{"formula": "Nb₂TiVSe₈", "sg": "C2/m", "case": "-0.75% equibiaxial strain in (001)", "xc": "PBEsol", "maximum first-shell bond length around selenium [angstrom]": 2.572, "perpendicular strain ε⊥ along the (001) normal [%]": 0.385}
{"formula": "NaCuHfSe3", "sg": "Pnma", "case": "+2.4% uniaxial strain along [001]", "xc": "PBEsol", "maximum first-shell bond length around selenium [angstrom]": 2.977, "average lateral strain [%]": -0.648}
{"formula": "W₂MoS₃Se₃", "sg": "Cm", "case": "+1.6% equibiaxial strain in (001)", "xc": "PBE+D3(BJ)", "maximum first-shell bond length around selenium [angstrom]": 2.537, "perpendicular strain ε⊥ along the (001) normal [%]": -0.431}
{"formula": "Se (selenium)", "sg": "Pmma", "xc": "PBEsol", "maximum first-shell bond length around selenium [angstrom]": 3.003}
{"formula": "MgBiSbSe₄", "sg": "C2/m", "case": "[100] axis strained uniaxially by +2%", "xc": "PBE", "maximum first-shell bond length around selenium [angstrom]": 3.187, "average lateral strain [%]": -0.528}
{"formula": "Rb₂Pd₃Se₄", "sg": "Fddd", "case": "+1.5% equibiaxial strain in (001)", "xc": "PBEsol", "maximum first-shell bond length around selenium [angstrom]": 2.465, "perpendicular strain ε⊥ along the (001) normal [%]": -1.566}
{"formula": "WMoSe2Te2", "sg": "P21/m", "case": "+1.6% biaxial strain in the (001) plane", "xc": "PBE+D3(BJ)", "maximum first-shell bond length around selenium [angstrom]": 2.693, "perpendicular strain ε⊥ along the (001) normal [%]": -2.178}
{"formula": "LuScTa₂Se₈", "sg": "Cm", "case": "-1.5% equibiaxial strain in (010)", "xc": "PBE", "maximum first-shell bond length around selenium [angstrom]": 2.849, "perpendicular strain ε⊥ along the (010) normal [%]": 0.951}
{"formula": "kieserite-type MgH₂SeO₅", "case": "[010] axis strained uniaxially by +3%", "xc": "PBE", "maximum first-shell bond length around selenium [angstrom]": 1.686, "average lateral strain [%]": -0.887}
{"formula": "PtPdSe₄", "sg": "P2₁/c", "case": "-0.5% equibiaxial strain in (001)", "xc": "rev-vdW-DF2", "maximum first-shell bond length around selenium [angstrom]": 2.480, "perpendicular strain ε⊥ along the (001) normal [%]": 0.211}
{"formula": "ZrSe₃ (zirconium triselenide)", "sg": "P2₁/m", "case": "[010] axis strained uniaxially by -1%", "xc": "r²SCAN+D3(BJ)", "maximum first-shell bond length around selenium [angstrom]": 2.885, "average lateral strain [%]": 0.223}
{"formula": "KFeSe₂", "sg": "C2/c", "case": "+1.5% equibiaxial strain in (001)", "xc": "PBEsol", "maximum first-shell bond length around selenium [angstrom]": 2.318, "perpendicular strain ε⊥ along the (001) normal [%]": -0.401}